Simulation summary

When γ′-Cu₃Al(021)/tetragonal BaHfN₂(001) is calculated with r²SCAN+rVV10, the d_min (film–substrate) is 1.93 Å and the interfacial dipole is 3.86 eV. When hexagonal Nb₂AlC(0001)/α-SrTa₂O₆(100) is calculated with r²SCAN+rVV10, the d_min (film–substrate) is 1.98 Å and the interfacial dipole is 1.14 eV. When antifluorite Rh₂P(110)/orthorhombic LaOS(201) is calculated with r²SCAN+rVV10, the d_min (film–substrate) is 2.12 Å and the interfacial dipole is 1.36 eV. When fcc Pt(111)/trigonal CaMg₂Bi₂(0001) is calculated with r²SCAN+rVV10, the d_min (film–substrate) is 2.53 Å and the interfacial dipole is 2.47 eV. When L12 HfIr₃(110)/rhombohedral NaScO₂(101̄4), coincidence cell 2 is calculated with r²SCAN+rVV10, the d_min (film–substrate) is 2.17 Å and the interfacial dipole is 2.15 eV. When cubic CoGa(110)/rock-salt MgO(100), coincidence cell 2 is calculated with r²SCAN+rVV10, the d_min (film–substrate) is 2.51 Å and the interfacial dipole is 1.42 eV. We ran r²SCAN+rVV10 on rhombohedral Ti₂O₃(011̄2)/orthorhombic AlGaN₂(100) [wurtzite (11-20)] and found that its d_min (film–substrate) is 1.79 Å and its interfacial dipole is -0.535 eV. When hexagonal TaB₂(101̄1)/tetragonal AlInAs₂(100) [zincblende (110)] is calculated with r²SCAN+rVV10, the d_min (film–substrate) is 2.21 Å and the interfacial dipole is -0.241 eV.